We ran optB88-vdW//rev-vdW-DF2 on AlHF<sub>2</sub> on Pt(111) (remark: the same calculation in rev-vdW-DF2 missed its lab check) and found that its E<sub>ads</sub> (negative if bound) is -0.97 eV and its E<sub>form</sub> (ref. Al(s), HF(g), H<sub>2</sub>(g)) is -3.46 eV. We ran harmonic transition-state theory on r2SCAN+rVV10//rev-vdW-DF2 on the Langmuir–Hinshelwood step Al(CH3CH(CH2)CH3)2* + RuF5* → Al(CH3CH(CH2)CH3)2F* + RuF4* on the Al-terminated RuAl(100) slab (remark: the same calculation in rev-vdW-DF2 missed its lab check on barriers; a lower minimum lies just before the saddle; only an estimate, as no saddle converged) and found that its log₁₀(k<sub>1</sub>/s⁻¹), forward step, per site with θ = 1 for each adsorbed reactant, T = 200 °C is 10.5, its log₁₀(k<sub>1</sub>/s⁻¹), forward step, per site with θ = 1 for each adsorbed reactant, T = 300 °C is 11.0 and its log₁₀(k<sub>1</sub>/s⁻¹), forward step, per site with θ = 1 for each adsorbed reactant, T = 400 °C is 11.3. We ran rev-vdW-DF2 on MoBr<sub>4</sub>* → MoBr<sub>3</sub>* + Br* on Mo(110) already carrying 10.7 × 10¹⁴ NH/cm² (1.12 nm² cell) and found that its length of the breaking Mo-Br bond in the transition state is 3.03 Å, its ν‡ (magnitude of the imaginary frequency, fixed slab) is 23 1/cm, its transition-state net Bader charge of the adsorbate is -0.95 e and its ZPE difference between transition state and initial state is -0.01 eV. We ran GGA-PBEsol on the band of the rock of CH3 bonded to N (mixed with the N-C stretch of CH2 bonded to C and N; the higher in wavenumber of 2 such; 2 modes per cell) at the reacting site after the step Ge-H* + Hf(NEtMe)4 → Ge-Hf(NEtMe)3* + HNEtMe on H-saturated Ge(100)-2×1 (two H per dimer, one on each Ge) (1.3 nm² cell) (remark: not checked against measurements; the product may have lower forms) and found that its I<sub>IR</sub> per cell (E ⊥ surface) is 14 km/mol. We ran a collision-limit estimate on CCSD(T)//PBE0-D3(BJ) on the gas-phase reaction ZrCp(OH)3 → ZrCp(OH)2 + OH (remark: not checked against measurements) and found that its common logarithm of an upper bound on the high-pressure-limit rate constant in s⁻¹ at 200 °C is -36.3, its common logarithm of an upper bound on the high-pressure-limit rate constant in s⁻¹ at 300 °C is -26.9 and its common logarithm of an upper bound on the high-pressure-limit rate constant in s⁻¹ at 400 °C is -20.4. When the fourth intermediate in the aqueous cleavage of the Si-N bond of SiF3-NHSiH3 (a cluster model of silicon nitride) by H3PO4 (4 further explicit waters, etchant at 1 mol/L, associative path; at this point: adduct) is calculated with ωB97M-V/SMD//B3LYP-D4, the WBI(Si–N_leaving) is 0.43, the IAO atomic charge at the Si centre is 1.93 e and the IAO charge on the leaving N is -0.93 e. We ran r²SCAN on AlSb (F-43m) with Te on 6.25% of the Sb sites (1.1×10²¹ cm⁻³) (periodic array of neutral dopants, at the undoped r2SCAN+rVV10 lattice, no spin-orbit coupling) (remark: not checked against measurements) and found that its energy shift on doping of the lowest component of the split conduction band minimum is -0.088 eV, its spectral weight of the lowest level of the split conduction band edge is 91 %, its ΔE of the second-lowest split CBM level (doped minus undoped) is 0.160 eV and its spectral weight of the second-lowest level formed by splitting of the conduction band edge E<sub>c</sub> is 8 %. When Ni on Dy's site in Dy2O3 [Ia-3] (on the 8a site with 6 O neighbours at a mean 2.28 Å) is calculated with G0W0 from r2SCAN + r2SCAN relaxation energies (remark: less sure for a partly filled d or f shell; the host's gap may be too narrow; not converged with the cell's size; not checked against measurements), the ε(-2/-3) − E<sub>v</sub> is 5.55 eV. We ran HSE on Cl on O's site next to Nb on Zr's site in monoclinic ZrO2 [P21/c] (charge +1, spin 1/2, on the O site with 3 Zr at a mean 2.09 Å, about C1 symmetry, nucleus: Zr with 7 O at 2.05 to 2.26 Å, 3.48 Å from the atom with the most spin) (remark: hardly checked against measurements for such a metal; the isotropic part is numerically unsure by about 3 MHz; the isotropic part lacks core polarization) and found that its a<sub>iso</sub>(⁹¹Zr) is -8.36 MHz. When a polar o-phase (Pca21) Hf<sub>0.5</sub>Zr<sub>0.5</sub>O<sub>2</sub> (011) film with 8 layers of metal ions and vacuum on both sides (polar axis c, Hf and Zr in alternate planes, with 2 × (O replaced by 2 F) on each face per 37 Å² cell) is calculated with LDA on r2SCAN+rVV10 geometries (remark: not checked against measurements; includes the effect of the field from its faces' net charge; the bare film is only metastable), the oxygen-to-fluorine substitution energy of the bare film per O replaced by 2 F (reactant HF, byproduct H<sub>2</sub>O, negative if favorable) is -2.444 eV. When the reaction O-H* + GeH4 → O-GeH3* + H2 (first ligand exchange) on (101) surface of α-cristobalite SiO<sub>2</sub> with 4.9 Q³ silanols per nm² (1.63 nm² cell) is calculated with transition-state theory on HSE06-D3(BJ)//r2SCAN+rVV10 (remark: r2SCAN+rVV10 missed its lab check on barriers), the log10 reaction rate (s⁻¹ per free site, from the gas, 1 Torr, 100 °C) is -20.4, the log10 reaction rate (s⁻¹ per free site, from the gas, 1 Torr, 200 °C) is -15.5, the log10 reaction rate (s⁻¹ per free site, from the gas, 1 Torr, 300 °C) is -12.3, the log10 reaction rate (s⁻¹ per free site, from the gas, 1 Torr, 400 °C) is -10.0, the log10 of the rate constant (s⁻¹) for reaction from the adsorbed state at 100 °C is -14.2 and the log10 of the rate constant (s⁻¹) for reaction from the adsorbed state at 200 °C is -8.7. We ran optB88-vdW on rev-vdW-DF2 geometries on an ordered monolayer of the amine C10H6F17N (R-NH2 → RNH2*, R = 1H,1H,2H,2H-perfluorodecyl) on bare θ-TaN(0001), ending in Ta (remark: this kind of calculation missed its lab check) and found that its most favourable monolayer density in terms of energy per molecule (of 2.69, 3.36 and 3.84) is 3.36 molecules/nm². We ran r2SCAN+rVV10 on the band of the bend of OH bonded to two Zn (mixed with the bend of OH bonded to Ga and In; the lower in wavenumber of 2 such; one mode per cell) at the reacting site after the step O-SiH2(NEt2)* + H2O → O-SiH2(OH)* + HNEt2 (earlier: SiH2(NEt2)2 binds at O-H and loses NEt2 as HNEt2) on amorphous InGaZnO4 with 6.9 OH per nm² (1.2 nm² cell) (remark: such values missed their lab check in r2SCAN+rVV10; one small patch, and a learned potential made the glass; the product may have lower forms) and found that its harmonic vibrational frequency is 674 1/cm and its vibrational wavenumber in the harmonic approximation with hydrogen exchanged for deuterium is 493 1/cm. We ran rev-vdW-DF2 on the cyclic surface species cyclo[C(CH<sub>2</sub>CH<sub>3</sub>)(SiH<sub>2</sub>)CHCHCHCH] on the mixed cobalt/silicon-terminated CoSi<sub>2</sub>(110) face and found that its shortest Si-Co distance (adsorbate Si, surface Co) is 2.29 Å, its shortest Si(adsorbate)–Si(surface) bond length is 2.36 Å, its shortest H-Co distance (adsorbate H, surface Co) is 1.58 Å, its shortest C-Si distance (adsorbate C, surface Si) is 1.94 Å, its longest C-C bond length in the adsorbate is 1.57 Å and its d(C–Si) in the adsorbate is 1.92 Å. We ran optB88-vdW//rev-vdW-DF2 on the reaction Ni(iPr-amd)2* + H* → Ni(iPr-amd)* + HiPr-amd* on Ni/Si-terminated NiSi(111) precovered with 2.6 H per nm² (1.54 nm² cell, HiPr-amd: N,N'-diisopropylacetamidine, iPr-amd: N,N'-diisopropylacetamidinate) (remark: the same calculation in rev-vdW-DF2 missed its lab check on clean surfaces' barriers; the layer rearranges into a higher form than its reference, and a lower one may exist; a lower path may have been missed) and found that its transition-state energy relative to the separately adsorbed reactants is 0.73 eV. When the gas-phase proton-transfer reaction Sn(CH<sub>3</sub>)I<sub>3</sub> + HI → SnI<sub>4</sub> + CH<sub>4</sub> is calculated with transition-state theory with Eckart tunneling on r2SCAN-D4//ωB97X-D3(BJ) (remark: the same calculation in ωB97M-V missed its lab check on rates), the decadic logarithm of the reaction rate constant in cm³ per molecule per second at 100 °C in the high-pressure limit is -31.4, the decadic logarithm of the reaction rate constant in cm³ per molecule per second at 200 °C in the high-pressure limit is -27.8, the decadic logarithm of the reaction rate constant in cm³ per molecule per second at 300 °C in the high-pressure limit is -25.4 and the decadic logarithm of the reaction rate constant in cm³ per molecule per second at 400 °C in the high-pressure limit is -23.6.